## Ru4GeSi3 (R3), neutral Ru vacancy (next to 1 Ge, 6 Ru and 6 Si), 32-atom cell
HSE06 results
theoretical largest energy gap near the Fermi level: 0.611 eV
theoretical energy of the lowest unoccupied state relative to the highest occupied state: 0.000 eV

## rhombohedral ordered Mg0.5Zn0.5O(11-20) surface (R3m), 4.9 Å thick layer
HSE06@PBE results
valence band maximum below the vacuum level: 6.94 eV

## Si5C (P-6m2), neutral Si vacancy (site 4 of 5), 36-atom cell
r2SCAN results
density of states N(E) averaged over approximately EF ± 0.4 eV: 0.176 states/eV per atom

## HfZrTaS6, two-dimensional (2D) nanosheet
PBEsol results
remark: doubtful: differences from other cells or methods may come from unequal k-meshes, smearings or other settings
work function Φ: 5.34 eV

## L12-ordered Fe3Pt(111) surface, 6.5 Å thick layer
PBE results
net magnetic moment μ: 2.28 μB/atom

## tetragonal Mn2As(100) surface (P4/nmm), 8.9 Å thick layer
WC results
density of states N(E) averaged over approximately EF ± 0.2 eV: 0.745 states/eV per atom
spin polarisation in the vicinity of the Fermi level: -24.63 %
largest on-site spin moment: 3.358 Bohr magnetons

## hexagonal NaAuSe(11-20) surface (P6_3/mmc), 8.8 Å thick layer
revPBE+D3 results
electron affinity: 2.68 eV

## Nb4S2Te5Se, two-dimensional (2D) nanosheet
PET-OMAD-S (machine-learned potential) results
mixing energy relative to isostructural Nb2SSe3 and Nb2STe3 sheets: -4.907 meV per atom

## hexagonal InS (P6_3/mmc), two-dimensional (2D) nanosheet, 3 ML
PBEsol+D3 results
electron affinity: 4.88 eV

## SiC (R-3m), Ga substituting for Si, 1 in 14
r2SCAN+D3(BJ) results
remark: doubtful: it includes the strain energy of another functional's geometry
ΔE_sub: 1.52 eV

## zinc-blende SiGe (F-43m)
PBEsol results
theoretical bandgap: 0.51 eV
observed: Si0.5Ge0.5 (alloy, amorphous): optical gap = 1.43 eV (film, hydrogenated a-Si,Ge:H, about 50 at.% Ge, magnetron sputtered, Tauc plot)

## cubic SiGeC4N8 (P-43m)
PBE results
remark: doubtful
electron band mass: 1.15 m_0